First-principles data

Calculations on interstitial B at the coincidence interface of C54 TiSi2(001) with N-terminated wurtzite AlN(000-1) (one solute atom per 0.79 nm², matched at 4:9 surface cells, rotated by 0.1°, AlN strained by 2.5% and 1.9%, with a the shortest axis and c the longest) with DFT (r2SCAN) (remark: this method missed its lab check; an idealized interface, with no sites tried inside the AlN; the fracture surfaces are metastable; may not be fully relaxed; the conductor would break within itself first; includes a transfer of charge that parted faces wouldn't have) yield a Rice-Wang change in work of separation per solute atom, solute on the AlN fracture surface (negative if embrittling) of -1.87 eV and a change in interfacial work of separation ΔW_sep per area, solute on the AlN side after fracture of -0.38 J/m^2.
Calculations on a Si atom (in C6H16NSi; bonded to 2 H and N, and to Cl of the surface) of reacted SiH3(NiPr2) (split into C6H16ClNSi (with Cl from the slab, with no bond to the surface) and H (on Ge)) on Si0.5Ge0.5(100)-(2×1), with one Cl on each dimer atom (coverage 0.82 per nm²) with r²SCAN ΔSCF on r²SCAN+rVV10 geometries (remark: its lab check passed, but had no case like this; one random arrangement of the alloy; other products may be lower) yield a BE(Si 2p3/2) relative to E_vac of the surface prior to adsorption (single-line experimental calibration) of 106.38 eV, a Si 2p3/2 BE shift from the substrate signal of 1.07 eV, an initial-state component of the Si 2p3/2 binding energy shift with respect to the substrate line of -0.79 eV and a Si 2p3/2 final-state shift vs. the substrate line of 1.86 eV.
Calculations on the Na–Hf complex (Na_{i}–Hf_{Si}) in alpha-quartz silicon(IV) oxide (overall spin moment 0 μB when the defect charge is +1, 1 μB when it is 0) with DFT (r2SCAN) (remark: one charge is never the lowest (negative U); from an extrapolated curve; such barriers missed their lab check, and real ones can be far lower) yield a classical e⁻ capture barrier (CCD curve crossing, q_initial = +1) of 0.08 eV and a Marcus activation energy for electron capture by the defect in charge state +1 of 0.09 eV.
With r²SCAN on r²SCAN+rVV10 geometries, we obtain for a free-standing (110) film of 6 cation layers cut from rutile (P42/mnm) TiO2 (2×1 cell, bare, doped with 1 Ta for Ti and 1 N for O per 38 Å² cell, dopants in the second cation layer) (remark: not checked against measurements) a solution energy (taking up monoclinic TaON and giving off rutile TiO2) of 0.509 eV per Ta and an E_vac offset change vs. undoped film (dopant-side face − far face) of 0.11 eV.
With DFT (r2SCAN), we obtain for Ga on Al's site next to Li on Al's site in wurtzite AlN (space group P63mc) (charge -2) (remark: such values missed their lab check, which had only other elements) a ΔE_B(Al 2p) relative to the perfect crystal (initial state, mean of 4 atoms 2.7 Å from the defect centre) of -1.21 eV, an initial-state Al 2p core-level binding energy shift relative to the pristine crystal for an atom 3.8 Å from the defect center of -1.10 eV and a ΔE_B(Al 2p) relative to the perfect crystal (initial state, mean of 2 atoms 4.4 Å from the defect centre) of -1.09 eV.
With r²SCAN on r²SCAN+rVV10 geometries, we obtain for a Si atom (in SiH3; bonded to 3 H, and to O of the surface) of the adsorbed product of the step SiH3(NiPr2) → SiH3* + NiPr2* on bare rutile TiO2(110) (coverage 0.87 per nm²) (remark: the product may have lower forms) a ground-state QTAIM charge of Si of 2.77 e, a Bader charge on Si in the core-hole state, including the charge of the hole of 2.25 e and a change in adsorbate Bader electron population from the ground state to the core-hole state (overestimates electron transfer) of 0.31.
With DFT (r2SCAN), we obtain for a Ga atom (neighbours O at 1.83, 1.85, 1.87 and 1.92 Å; nearest metal Ga at 3.13 Å; 2.21 Å from the defect) at interstitial H (charge +1; as a hydroxyl; nearest metals Ga at 2.2 Å, Ga at 2.4 Å, Zn at 2.5 Å, Zn at 2.7 Å and Zn at 2.9 Å) in amorphous Ga-Zn oxide (Ga:Zn = 1:2) (remark: not checked against measurements; a learned potential made the glass; without the cell's charged background, about 0.2 eV higher per unit of positive charge; with the core hole its sign may differ) a Ga 1s XPS binding energy shift (initial-state approximation) referenced to the mean of all Ga sites in the defect-free film of 0.39 eV and an initial-state Ga 1s core-level binding energy shift relative to the same atom in the defect-free structure of 0.58 eV.
Calculations on a Co dopant on a Si site (CoSi) in 3C-carborundum (space group #216) (N↑ − N↓ equivalent to 3 μB at q = 0 and 4 μB at q = -1, higher-lying local minimum at q = 0) with DFT (r2SCAN) (remark: a lower electronic state was found; the spin is unsure; the carrier changes its orbital on the way; from an extrapolated curve; such barriers missed their lab check, and real ones can be far lower) yield a classical e⁻ capture barrier (CCD curve crossing, q_initial = 0) of 0.12 eV and a classical h⁺ capture barrier (CCD curve crossing, q_initial = -1) of 0.28 eV.
Calculations on an O atom (bonded to H and C, and to Al of the surface) of intact adsorbed hexafluoroacetylacetone (enol) on bare Al(111) (coverage 0.91 per nm²) with r²SCAN+rVV10 yield a bond distance R(O–H) of 0.97 Å, a bond distance R(O–C) of 1.50 Å, a r(O_ads–Al_surf) of 2.01 Å and a height above the topmost non-hydrogen atom of the adsorbate-free surface of 2.2 Å.
Calculations on the reaction BHN(C(CH3)(NCH3))(CH3)* → Me-amd* + BH* on Co(0001) (Me-amd: N,N'-dimethylacetamidinate) with harmonic transition-state theory on optB88-vdW//rev-vdW-DF2 (remark: the same calculation in rev-vdW-DF2 missed its lab check on barriers) yield a log10 k_fwd (s⁻¹) at 200 °C of 5.3, a log10 k_fwd (s⁻¹) at 300 °C of 6.9, a log10 k_fwd (s⁻¹) at 400 °C of 8.0 and a log10 k_b (s⁻¹ per site, unit coverages) at 300 °C of 9.3.
Calculations on the Li–Pt complex (Li_{i}–Pt_{Si}) in elemental silicon (Si) (overall spin moment 1 μB when the defect charge is 0, 2 μB when it is -1) with HISS (remark: the spin is unsure; such values missed their lab check) yield a lattice relaxation energy in charge state 0, starting from the relaxed structure of charge state -1 of 0.12 eV, a Huang–Rhys S of the final charge state 0 after a vertical transition at the geometry of charge state -1 of 5.3, an effective phonon energy at charge 0, 0/-1 configuration coordinate of 22 meV, a lattice relaxation energy in charge state -1, starting from the relaxed structure of charge state 0 of 0.12 eV, a Huang–Rhys S of the final charge state -1 after a vertical transition at the geometry of charge state 0 of 5.7 and an effective phonon energy at charge -1, 0/-1 configuration coordinate of 21 meV.
With PBEsol ΔSCF on r²SCAN geometries, we obtain for the Li–Be complex (Li_{i}–Be_{Ga}) in gallium monoarsenide (GaAs) (charge 0, atom: Li with 1 Be at 2.41 Å, 3 Ga at 2.60 Å and 6 As at 2.68 to 2.89 Å, part of the defect) (remark: such values missed their lab check, which had only other elements; one k-point can split like atoms by about 0.3 eV; less sure, as charge may have moved towards the hole) a Li 1s BE shift referenced to the lithium-on-gallium defect with charge -2 of 2.69 eV.
With rev-vdW-DF2, we obtain for an ordered monolayer of the alcohol C18H38O (R-OH → RO* + H*, R = octadecyl, H* on a surface anion) on bare (10-10) surface of GaN (grafting density 3.04 molecules/nm², 1 per simulation cell) (remark: not checked against measurements) a monolayer formation energy per molecule from the uncoated substrate and the vapor (negative values favorable) of -3.83 eV and a monolayer formation energy per unit area from the uncoated surface and the gas (negative if favourable) of -11.7 eV/nm².
With DFT (r2SCAN), we obtain for an O atom (bonded to 3 In and 1 Zn; 3.90 Å from the defect) at an O vacancy (charge 0; the missing O was bonded to 2 In, 1 Ga and 1 Zn; nearest metals Ga at 2.2 Å, Zn at 2.2 Å, In at 2.3 Å, In at 2.6 Å and In at 3.0 Å) in amorphous In-Ga-Zn oxide (In:Ga:Zn = 2:1:1) (remark: not checked against measurements; a learned potential made the glass; includes a lasting rearrangement of the glass; with the core hole its sign may differ) an O 1s XPS binding energy shift (initial-state approximation) referenced to the mean of all O sites in the defect-free film of -0.17 eV and an initial-state O 1s core-level binding energy shift relative to the same atom in the defect-free structure of -0.68 eV.
With RPBE on r²SCAN geometries, we obtain for vacancy-assisted Na migration in Ni2Al3 (space group #164) (occupying the Ni lattice site, associated with a missing Ni atom) (remark: not checked against measurements; an upper bound; activation energies built on it missed their lab check) a barrier to migration parallel to the (001) plane of 2.29 eV, an upper bound on the migration barrier for three-dimensional diffusion of 3.08 eV and a peak energy of the highest impurity–vacancy exchange step, measured from the most strongly bound impurity–vacancy pair of 1.70 eV.
With ωB97M-V//ωB97X-D3(BJ), we obtain for the gas-phase dissociation MnCp(C2H4)(CO)2 → MnCp(CO)2 + C2H4 (remark: not checked against measurements; the double hybrid and the other functionals disagree; a ground state's spin is unsure) a 0 K bond dissociation energy of 1.12 eV.
Calculations on 1T-HfS2 monolayer, free-standing, with one top-side S point vacancy and one Nb atom (as adsorbed, bottom-side approach) with r²SCAN+rVV10 yield a net Bader charge of Nb of 0.77 e, a closest Nb–S distance of 2.37 Å and a closest Nb–Hf distance of 2.94 Å.
Calculations on the reaction Me-amd* → CH3NC(CH3)NCH2* + H* on Ru(10-15) precovered with 17.7 Si per nm² (1.35 nm² cell, Me-amd: N,N'-dimethylacetamidinate) with RPBE//rev-vdW-DF2 (remark: an adsorbed state may be short-lived; the surface itself rearranges; the layer rearranges into a lower form than its reference; the layer is metastable; a lower path, on which other bonds change too, may exist) yield an E_TS − E(separately adsorbed products) of 2.15 eV.
With hybrid DFT (HSE06), we obtain for a Si dangling bond (backed by two Si and one O) with added O near the interface of HfSiO4 on Si(001) (bottom interface Si(001)/HfSiO4, no. 2, 0.6 Å on the Si side) (remark: one site in one model; shallow levels aren't counted; a lower structure may be missing; the passivant also bonds to other atoms; includes a wider rearrangement of the stack) a stable charge state throughout the Si band gap of -1 e.
Calculations on the aqueous cleavage of the Si-N bond of SiF3-NHSiH3 (a cluster model of silicon nitride) by HF2⁻ (2 further explicit waters, etchant at 1 mol/L, associative path) with ωB97M-V/SMD//B3LYP-D4 (remark: this method missed its lab check; a deeper minimum may come first, from which it would be higher; ωB97M-V's Si-N barriers are far below those from measured etch rates) yield a gas-phase electronic energy term in the Gibbs free energy barrier ΔG‡ at 25 °C of -0.7 kJ mol⁻¹, an implicit-solvent correction to the activation free energy at 25 °C of 41.2 kJ mol⁻¹, a ZPE correction to the activation free energy at 25 °C of -4.5 kJ mol⁻¹, a thermal enthalpy term in the activation free energy at 25 °C of 2.0 kJ mol⁻¹ and an entropy correction (-TΔS) to the Gibbs activation energy at 25 °C of -8.0 kJ mol⁻¹.
With PBEsol on rescaled r²SCAN geometries, we obtain for interstitial He (He_{i}) in zirconium(III) nitride (ZrN) (space group #225) (at 1 bar He, assuming no compound formation) (remark: not checked against measurements) a log₁₀ c_eq (dissolved He atoms per host atom, T = 100 °C) of -61.0, a log₁₀ c_eq (dissolved He atoms per host atom, T = 400 °C) of -36.7 and a log₁₀ c_eq (dissolved He atoms per host atom, T = 800 °C) of -25.5.
With harmonic transition-state theory on optB88-vdW//rev-vdW-DF2, we obtain for H atom transfer from adsorbed CH3NCH2 to the Si-terminated Mo5Si3(110) surface, leaving CH3NCH* (remark: the same calculation in rev-vdW-DF2 missed its lab check on barriers; the barrier may be too low, as DFT didn't follow the whole path) a log10 k_fwd (s⁻¹) at 200 °C of 3.0, a log10 k_fwd (s⁻¹) at 300 °C of 5.0, a log10 k_fwd (s⁻¹) at 400 °C of 6.4, a log10 k_b (s⁻¹ per site, unit coverages) at 300 °C of 5.2 and a log10 of the reaction probability per gas-surface collision at 300 °C of 0.0.
Calculations on the reaction Ir(C2H4)2(Cp)* + H* → Ir(C2H4)2* + CpH* on Ir(211) precovered with 5.5 H per nm² (1.82 nm² cell) with harmonic transition-state theory on r²SCAN+rVV10//rev-vdW-DF2 (remark: the same calculation in rev-vdW-DF2 missed its lab check on clean surfaces' barriers; an adsorbate's ring lies on the surface, and has nearly left its metal; an earlier saddle may be higher; may be too fast, as any rise to the separated fragments isn't counted) yield a log10 k_fwd (s⁻¹ per site, unit coverages) at 200 °C of 4.8, a log10 k_fwd (s⁻¹ per site, unit coverages) at 300 °C of 6.2 and a log10 k_fwd (s⁻¹ per site, unit coverages) at 400 °C of 7.2.
With rev-vdW-DF2//r²SCAN+rVV10, we obtain for the etch step (*N)2(*NH)SiCl + HCl(g) + H2O(g) → (*N)(*NH)SiCl2 + *NH + H2O(g) (HCl breaking the Si-N back bond (to *N), with H2O as the proton's relay) on β-Si3N4(0001) with 6.0 NH2 and 6.0 NH per nm² (1.50 nm² cell) (remark: r2SCAN+rVV10 missed its lab check on barriers; a higher saddle may lie on the way; a proton is already shared or passed in the adsorbed state) a barrier height ΔE‡ above the adsorbed pre-reaction complex of 3.04 eV.
With HSE06 ΔSCF, we obtain for an O atom (bonded to 3 Si at 1.79 to 1.85 Å; 4.3 Å from the defect's centre; 4.5 Å into the amorphous SiO2 from the interface) at an O vacancy (charge +2; 5.5 Å into the amorphous SiO2 from the interface) in a stack of (1-100) GaN capped with SiO2 (remark: atoms' shifts narrowly missed their lab check; one small model of the interface) a XPS binding-energy shift of O 1s from the same atom's defect-free value of 3.19 eV.
With r²SCAN+rVV10 with HSE06 band edges, we obtain for a W dopant on an Al site (WAl) in GaAlSb2 (space group #115) (alloy with an ordered atomic arrangement) (remark: a charge may not be stable) a lowest stable charge state q of -1 e.
Calculations on an In vacancy near where Al2O3 meets the cation-terminated (001) face of In0.5Ga0.5As (6.4 Å into the In0.5Ga0.5As from interface 2, the lower cation-terminated (001) face of In0.5Ga0.5As against Al2O3, at a site bonded to 4 As) with hybrid DFT (HSE06) (remark: one site in one model) yield a net spin moment, q = -2 of 1 Bohr magnetons, a d(As–As), shortest across the vacancy in the -2 charge state of 3.38 Å and a maximum on-site spin moment from Hirshfeld partitioning, on As, charge state -2 of 0.45 Bohr magnetons.
With HSE06 ΔSCF on r²SCAN+rVV10 geometries, we obtain for a surface Hf atom (bonded to 6 O, and to F of the adsorbate; 3.3 Å below the adsorbate-free surface's top heavy atom) beside intact adsorbed CH2F2 on OH-terminated amorphous HfO2 (6.7 OH nm⁻²) (adsorbed at an areal density of 0.84/nm²) (remark: its lab check passed, but had no case like this; one small patch, and a learned potential made the glass; its calibration, in a metal, may not carry over; less sure for a transition metal in a compound) a BE(Hf 4f7/2) relative to E_vac of the surface prior to adsorption (single-line experimental calibration) of 20.86 eV.
With r²SCAN ΔSCF on r²SCAN+rVV10 geometries, we obtain for a Cl atom (bonded to W, and to 2 Rh of the surface; Cl-W 2.89 Å, Cl-surface Rh 2.43 to 2.45 Å) of intact adsorbed WOCl4 on bare Rh(111) (coverage 1.01 per nm²) (remark: not checked against measurements; partly dissociated, with a bond stretched by over 18%; at best metastable, as a reacted form is lower) a Cl 2p3/2 binding energy shift relative to Cl bonded to W in gas-phase WOCl4 (work function of the adsorbate-free surface added) of -2.51 eV, a Cl 2p3/2 BE shift, initial-state part (adsorbate-free surface WF added, reference: Cl bonded to W in gas-phase WOCl4) of 0.26 eV and an electronic relaxation part of the work-function-corrected chlorine 2p3/2 XPS shift vs. Cl attached to W in WOCl4 vapour (Φ of the adsorbate-free surface added) of -2.77 eV.
With HISS, we obtain for an H-occupied O vacancy in amorphous In-Sc oxide with In:Sc = 5:1 (site-averaged, E_F at the CBM, relative to ½O2 and ½H2) (remark: a learned potential made the glass; not checked against measurements; some of its traps are shallow in r2SCAN, and may ionise in a larger cell; at some sites another trap is over 1 eV lower) a defect formation energy E^f[X^q] for q = -1 of 4.92 eV.
Calculations on a vanadium dopant on a Ga site in beta-gallium sesquioxide (space group #12) (Ga_oct site, q = +2, 1×10²⁰ defects cm⁻³, T = 300 K, RTA without phonon-electron scattering) with PBEsol (partly with r²SCAN force constants) + T-matrix and Boltzmann transport (remark: the same calculation in r2SCAN missed its lab check on dopants that give free carriers; the defect's scattering is probably a little low; the change in the bonds probably reaches beyond the atoms calculated) yield a frequency at which the cumulative κ_L reaches 50% of its total of 2.0 THz and a MFP below which phonons contribute 50% of the lattice thermal conductivity of 65 nm.
Calculations on interstitial H near the a-ZrO2/a-Al2O3 interface (within amorphous ZrO2, 1.6 Å off interface 2, attached to 1 O in charge state q = +1, to 2 Zr in charge state q = -1, electron chemical potential at the VBM of a-ZrO2, H2 molecules as reference) with hybrid DFT (HSE06) (remark: one site in one model; the H stays a proton, with its electrons on the stack's own atoms; not checked against measurements) yield an E^f (q = 0) of 1.89 eV.